At the ωB97M-V//ωB97X-D3(BJ) level, the homogeneous gas reaction in which SiHCl3 and Zn(C2H5)2 swap ligands to yield SiHCl2CH2CH3 and Zn(C2H5)Cl shows a Eckart tunneling factor at the highest transition state (100 °C) of 1, a Eckart tunneling factor at the highest transition state (200 °C) of 1, a Eckart tunneling factor at the highest transition state (300 °C) of 1 and a Eckart tunneling factor at the highest transition state (400 °C) of 1. According to rev-vdW-DF2, B2H6 on θ = 0.25 ML O (hcp hollows, 2×2) on Ru(0001) (intact molecule, surface coverage 0.99 nm^-2) (remark: not checked against measurements; at best metastable, as a reacted form is lower in r2SCAN+rVV10) has an adsorption energy (negative if bound) of -0.74 eV. According to HSE06 ΔSCF on r2SCAN+rVV10 geometries, a surface O atom (bonded to Si, and to Hf of the adsorbate; 0.3 Å below the adsorbate-free surface's top heavy atom) beside reacted Hf(OiPr)4 (turned into C12H29HfO4 (with H from the slab, on O)) on hydroxylated α-cristobalite SiO2(101) (single silanols, 4.9 OH/nm²) (adsorbed at an areal density of 0.61/nm²) (remark: its lab check passed, but had no case like this; other products may be lower) has a core-level O 1s binding energy (from the vacuum level of the adsorbate-free surface, calibrated to one measured line) of 535.94 eV and a core-level O 1s binding-energy shift (relative to the substrate's own line) of -2.01 eV. At the ωB97M-V/SMD//B3LYP-D4 level, the aqueous cleavage of the Si-Si bond of SiF-Si under the dimer of a nine-atom cage cut from Si(100) and capped with H (a cluster model of silicon) by HF (1 M etchant, 3 more waters treated explicitly, associative channel) (remark: this method missed its lab check; the change with temperature is unreliable) shows a Gibbs energy barrier at 80 °C (largest rise from the reactants or any minimum reached first) of 91.2 kJ/mol and a log10 of the Eyring rate per bond in s⁻¹ (80 °C, 1 mol/L of etchant) of -0.6. According to r2SCAN+rVV10 on rescaled r2SCAN geometries, an Ar interstitial in TiN [Fm-3m, No. 225] (lowest-energy site, relative to Ar gas) (remark: not checked against measurements; the small cell strains the interstitial, raising its energy) has a solution energy (without zero-point energy) of 14.76 eV and a solution energy (with zero-point energy from r2SCAN) of 14.82 eV. According to r2SCAN+rVV10, trimethylaluminium adsorbed on a full inhibitor layer of bis(dimethylamino)dimethylsilane (bound by SiMe2(NMe2)2 → SiC4H12N* + C2H6N*; 1.3 per nm²), less one molecule per cell, on clean (110) surface of tungsten (slab cell with a surface area of 1.48 nm²) (remark: not checked against measurements) has a molecular adsorption energy (negative if bound) of -2.19 eV. At the scalar-relativistic ωB97M-V level, a two-atom system of uncharged Zr and Ta in free space (lowest state found, impact parameter b = 0, vs. Ecm) (remark: not checked against measurements) shows a distance of closest approach (at 300 eV) of 0.935 Å, a distance of closest approach (at 1000 eV) of 0.699 Å and a distance of closest approach (at 3000 eV) of 0.516 Å. According to PBE0-D3(BJ), gaseous Si(NH2)(NMe2)3 has a Si-N distance (centre to ligand) of 1.719 Å, an intrinsic atomic orbital charge on the central Si of 1.51 e and a Bader charge on the central Si of 3.16 e. According to r2SCAN ΔSCF on r2SCAN+rVV10 geometries, a surface Ti atom (bonded to 8 Si, and to Cl of the adsorbate; 0.1 Å above the adsorbate-free surface's top heavy atom; one of 3 alike) beside intact adsorbed BCl3 on clean C54 TiSi2(001) surface (adsorbed at an areal density of 0.64/nm²) (remark: its lab check passed, but had no case like this; the thin slab distorts; the surface is metastable, as it has a lower form) has a core-level Ti 2p3/2 binding-energy shift (relative to the substrate's own line) of 0.67 eV, an initial-state part of the Ti 2p3/2 shift (relative to the substrate's own line) of 1.03 eV and a final-state (screening) part of the Ti 2p3/2 shift (relative to the substrate's own line) of -0.36 eV. At the RPBE level, 6-atom Ta nucleus on a Mo(110) substrate (unreacted with the surface) (remark: the same calculation in r2SCAN+rVV10 missed its lab check) shows an energy of the heaped or upright form less the flat-lying form of 1.13 eV. According to HISS, N on O's site in amorphous InGaZnO4 of low density (5.53 g/cm³) (at an O site originally bonded to Ga at 1.88 Å, Zn at 1.99 Å, Ga at 2.02 Å, In at 2.31 Å, Fermi level at the conduction band minimum, against ½N2 and ½O2) (remark: a learned potential made the glass; not checked against measurements, and a related check on crystals missed; a single hole may be bound too weakly; one site in one model) has a formation energy (charge 0) of 5.04 eV. According to r2SCAN-D4//PBE0-D3(BJ), the gas-phase reaction Cr(iPr-amd)3 + H2O → Cr(OH)(iPr-amd)2 + HiPr-amd (iPr-amd: N,N'-diisopropylacetamidinato) (remark: not checked against measurements; the saddle lies below the separated products; the barrier from the reactants' complex may be much higher) has an activation enthalpy at 298 K (one step, from separated reactants) of 52.6 kJ/mol. According to transition-state theory on HSE06-D3(BJ)//r2SCAN+rVV10, isopropoxodimethylaluminium adsorbed on amorphous Al2O3 with 7.2 OH/nm² (slab cell with a surface area of 1.11 nm²) (remark: not checked against measurements; includes a surface proton's move; one patch of a glass that a learned potential made; the slab has a lower form) has a Arrhenius activation energy of molecular desorption (250 °C) of 2.51 eV, a log10 of the rate constant of molecular desorption in s⁻¹ (150 °C) of -8.7, a log10 of the rate constant of molecular desorption in s⁻¹ (250 °C) of -3.0, a log10 of the rate constant of molecular desorption in s⁻¹ (350 °C) of 0.9 and a log10 of the rate constant of molecular desorption in s⁻¹ (450 °C) of 3.7. According to PBEsol on HSE06 geometries, a substitutional B impurity at the Si site next to a Si-site vacancy in zinc-blende Si0.5Ge0.5 [F-43m, No. 216] (an ordered alloy, charge -1, spin 1, about Cs symmetry, nucleus: Si with 4 Ge at 2.40 to 2.41 Å, 6.19 Å from the atom with the most spin, mean of 2 alike) has a net spin on the atom (in its Voronoi cell) of 0.018 electrons. At the ωB97M-V//ωB97X-D3(BJ) level, the gas-phase silylation Al(CH3CH(CH3)O)(CH3)2 + Si2H6 → Al(SiH3)(CH3)2 + SiH3OCH(CH3)2 (remark: not checked against measurements) shows a reaction enthalpy at 298 K of 56.4 kJ/mol, a Gibbs energy of reaction at 100 °C and 1 bar of 48.1 kJ/mol, a Gibbs energy of reaction at 200 °C and 1 bar of 46.0 kJ/mol, a Gibbs energy of reaction at 300 °C and 1 bar of 44.0 kJ/mol and a Gibbs energy of reaction at 400 °C and 1 bar of 42.1 kJ/mol. At the DFT-r2SCAN level, a H interstitial next to an O interstitial in beta-Si3N4 (spin magnetic moments of 1 and 0 μB in charge states -2 and -3, respectively, metastable in charge state -2) (remark: one charge is never the lowest (negative U); the pair isn't bound at some charges; such energies were too low in their lab check) shows a vertical emission energy if radiative (electron capture at charge -2) of 1.25 eV, a vertical photoionization energy (electron release from charge -3) of 3.86 eV, a vertical emission energy if radiative (hole capture at charge -3) of 1.13 eV and a vertical photoionization energy (hole release from charge -2) of 3.73 eV. According to r2SCAN + Landauer transport, the S-doped Σ13 (320)[001] symmetric tilt GB in fcc Cu (dopant on Cu site, 1.45 dopant atoms/nm²) (remark: this method missed its lab check on pure metals' clean boundaries; may not be converged) has a specific resistance added to the clean boundary's of 0.214 fΩ m², a specific resistance of 0.331 fΩ m², a mean electron reflection probability of 27.8 % and a Landauer conductance per area of 0.8405 ×10¹⁵ S/m². According to r2SCAN on HSE06 geometries, a native O interstitial in monoclinic HfO2 [P21/c, No. 14] (charge +1, spin 1/2, about C1 symmetry, nucleus: O with 1 O at 1.38 Å and 3 Hf at 2.17 to 2.77 Å, part of the defect and with the most spin) has a net spin on the atom (in its Voronoi cell) of 0.495 electrons. According to ωB97M-V/SMD//B3LYP-D4, rupture of the Ge–Si bond of GeH2(SiH3)-SiH3 (a molecular model of SiGe) by F⁻-assisted water attack in aqueous medium (3 more waters included explicitly, 1 mol dm⁻³ etchant, proceeds directly with no adduct) (remark: this method missed its lab check) has an electronic energy of the reactant complex relative to the separated reactants of -23.1 kJ/mol, an electronic energy of the intermediate relative to the separated reactants (with the bond broken and a new group on the center) of 118.7 kJ/mol, an electronic energy of the second transition state relative to the separated reactants (2 H transfers) of 130.9 kJ/mol and an electronic energy of the product complex relative to the separated reactants of -13.0 kJ/mol. At the DFT-r2SCAN level, Ge-doped m-ZrO2 (P21/c), 6.25 cat% Ge (coherent with the (111) plane of the polar phase at -2% biaxial strain, in its own most stable orientation, one SQS supercell (Zr30Ge2O64)) (remark: not checked against measurements; the monoclinic phase is strongly distorted) shows a shortest edge of the pseudocubic cell of 5.068 Å, a middle edge of the pseudocubic cell of 5.166 Å and a longest edge of the pseudocubic cell of 5.382 Å. According to DFT-r2SCAN, Sn on Ge's site in diamond-cubic Ge [Fd-3m] (at the measured lattice, charge 0, atom: Ge with 3 Ge at 2.44 Å and 1 Sn at 2.58 Å, 2.6 Å from the defect) has a Bader charge of Ge (ground state) of -0.10 e and a change in the Bader charge of Ge (from the perfect crystal) of -0.10 e. According to HSE06 on r2SCAN geometries, an In atom (neighbours O at 1.99, 2.04 and 2.10 Å; nearest metal Ga at 2.82 Å; 2.17 Å from the defect) with the most spin in its sphere at an O vacancy (charge +1; the missing O was bonded to 1 In and 2 Ga; nearest metals Ga at 1.5 Å, Ga at 2.1 Å, In at 2.2 Å, Ga at 3.4 Å and Ga at 3.4 Å) in a-InGaO (In:Ga = 1:2) (remark: not checked against measurements; a learned potential made the glass; this method's Ga and In couplings were 30 to 70% too small in two measured radicals; the isotropic part lacks core polarization; this form is never the stable one in HSE06) has an isotropic ¹¹⁵In hyperfine coupling of 1784 MHz, a principal ¹¹⁵In hyperfine value (smallest in size) of 1679 MHz, a principal ¹¹⁵In hyperfine value (middle in size) of 1681 MHz and a principal ¹¹⁵In hyperfine value (largest in size) of 1993 MHz. According to scalar-relativistic LDA, a two-atom system of uncharged Ne and Sb in free space (lowest state found, impact parameter b = 0, vs. Ecm) (remark: not checked against measurements) has a distance of closest approach (at 1 eV) of 2.208 Å, a distance of closest approach (at 3 eV) of 1.829 Å, a distance of closest approach (at 10 eV) of 1.484 Å, a distance of closest approach (at 30 eV) of 1.229 Å, a distance of closest approach (at 100 eV) of 0.972 Å and a distance of closest approach (at 300 eV) of 0.729 Å. At the DFT (LDA) level, Ce-doped t-Hf0.5Zr0.5O2 (P42/nmc, 12.5% Ce on cation sites) (coherent with the (111) plane of the polar phase at 0% biaxial strain, in its own most stable orientation, one SQS supercell (Hf14Zr14Ce4O64)) (remark: the same calculation in r2SCAN+rVV10 missed its lab check) shows a mean static permittivity (at fixed strain) of 44.5, a static permittivity normal to the film (at fixed strain, with its fourfold axis at about 55° to the film's normal) of 43.8, a lowest principal static permittivity (at fixed strain) of 23.1, a middle principal static permittivity (at fixed strain) of 49.6 and a highest principal static permittivity (at fixed strain) of 61.0. According to PBE0-D3(BJ), the gas-phase reaction Ni(CO)3(N2) → Ni(CO)3 + N2 (remark: this method missed its lab check) has a bond dissociation enthalpy at 298 K of 28.2 kJ/mol and a reaction entropy at 298 K and 1 bar of 135 J/(mol K). At the DFT-r2SCAN level, F trapped at a vacancy of Ti in TiAl [P4/mmm] (remark: not checked against measurements; run without spin, though r2SCAN would give the crystal moments) shows a log10 of the vacancies per host atom needed to trap half of the F (100 °C) of -15.5, a log10 of the vacancies per host atom needed to trap half of the F (400 °C) of -9.1 and a log10 of the vacancies per host atom needed to trap half of the F (800 °C) of -6.1. According to a collision-limit estimate on CCSD(T)//PBE0-D3(BJ), the gas-phase reaction TiMe2 → TiMe + Me (remark: not checked against measurements; a large T1 diagnostic) has a log10 of an upper bound on the high-pressure rate constant in s⁻¹ (200 °C) of -13.3, a log10 of an upper bound on the high-pressure rate constant in s⁻¹ (300 °C) of -8.1 and a log10 of an upper bound on the high-pressure rate constant in s⁻¹ (400 °C) of -4.5. At the r2SCAN+rVV10 level, gadolinium and titanium co-doped monoclinic HfO2 (P21/c) on 6.25% and 3.12% of cation sites respectively, with 1.56% of O sites vacant for charge compensation (zero pressure, one Hf29Gd2TiO63 SQS) shows an effective coordination number of O of 3.4 and a mean bond length of O of 2.125 Å. According to r2SCAN+rVV10, HfO2:(Ta,N) in the polar Pca2₁ phase, 3.12% cation-site Ta and 1.56% anion-site N (zero external stress, single Hf31TaO63N SQS cell, concerted ferroelectric switching by O migration across the cation layers via Pbcm) (remark: this method missed its lab check; real films switch at far lower fields) has an intrinsic coercive field from the path's steepest slope (forward) of 19.8 MV/cm and an intrinsic coercive field from the path's steepest slope (backward) of 19.2 MV/cm. According to DFT-r2SCAN, the 4H polytype of SiC (P6₃mc) with nitrogen substituted for 6.25% of its carbon atoms (3.0×10²¹ dopants per cm³) (periodic array of neutral dopants, site beside 4 Si (quasi-cubic), at the undoped r2SCAN lattice, site symmetry 3m) (remark: not checked against measurements; another form is close in energy, and other methods may prefer it) has a lattice strain along c if the cell were freed of -0.189 %, a lattice strain perpendicular to c if the cell were freed of -0.170 %, a linear lattice strain per dopant density of -0.58 Å³ and a calculated change in the band gap from the dopants' lattice strain alone of 0.001 eV. At the DFT-HSE06 level, defect complex V_O + 2 F near the heterointerface of an amorphous HfO2 film on amorphous InGaZnO4 (2.4 Å into the a-InGaZnO4 from interface 1) (remark: one site in one model; shallow levels aren't counted; includes a wider rearrangement of the stack) shows a stable charge across the gap of amorphous InGaZnO4 of 0.00 e. According to HSE06 on r2SCAN+rVV10 geometries, tetragonal (P42/nmc) Hf0.5Zr0.5O2:Sc with Sc at a cation-site fraction of 18.8% and compensating V_O at an O-site fraction of 4.69% (zero pressure, one Hf13Zr13Sc6O61 SQS) (remark: not checked against measurements; the tetragonal cell is distorted, and is tetragonal only on average; nearer to cubic than to tetragonal) has a calculated band gap (counting any defect levels) of 5.6 eV.